Calculated properties

- Cu₂PbTiO₄ [#119]: DFT-PBEsol (remark: doubtful) D(E) averaged from about 0.2 eV below to about 0.2 eV above E_F 0.307 states/eV per atom
- CuSbS₂ [#160]: DFT (LDA) D(E) averaged from about 0.2 eV below to about 0.2 eV above E_F 0.514 states/eV per atom
- GaAl₃As₄ [#164], (112̄0)-plane biaxial strain: -3.6%, cell clamped out of plane: RPBE D(E) averaged from about 0.2 eV below to about 0.2 eV above E_F 0.243 states/eV per atom
- Ni₂CuAg [#38]: DFT-PBEsol (remark: doubtful) D(E) averaged from about 0.2 eV below to about 0.2 eV above E_F 1.056 states/eV per atom, spin polarization P close to the Fermi level -23.99 %
- ZnB₂CSi [#31], uniaxially strained by +2.4% along [100]: DFT (LDA) D(E) averaged from about 0.2 eV below to about 0.2 eV above E_F 0.113 states/eV per atom
- HfNiGe₂ [#31], uniaxially strained by -1.2% along [001]: DFT-PBEsol D(E) averaged from about 0.2 eV below to about 0.2 eV above E_F 0.377 states/eV per atom, strain energy per atom 1.595 meV per atom, uniaxial tensile stress (negative in compression) -2.393 GPa
- MoWO₅ [#107]: rev-vdW-DF2 D(E) averaged from about 0.2 eV below to about 0.2 eV above E_F 0.425 states/eV per atom
- WMoTe₄, nanosheet, in-plane ε_xx = ε_yy = -1.5%: DFT-PBEsol (remark: doubtful) D(E) averaged from about 0.2 eV below to about 0.2 eV above E_F 0.213 states/eV per atom
- RuCuGa₄ [#47], +1.5% (001) biaxial strain: DFT (LDA) D(E) averaged from about 0.2 eV below to about 0.2 eV above E_F 0.362 states/eV per atom, strain energy per atom 3.582 meV per atom, avg. in-plane stress (+ = tension) 2.648 GPa
- HfN [#194], under 5 GPa pressure: DFT (LDA) D(E) averaged from about 0.2 eV below to about 0.2 eV above E_F 0.250 states/eV per atom
- CaSn₂Sb₂ [#139], under 4 GPa pressure: PBE+D3 D(E) averaged from about 0.2 eV below to about 0.2 eV above E_F 0.462 states/eV per atom
- NbSi₂C₂Sn [#44], under 3 GPa pressure: r2SCAN+SOC D(E) averaged from about 0.2 eV below to about 0.2 eV above E_F 0.407 states/eV per atom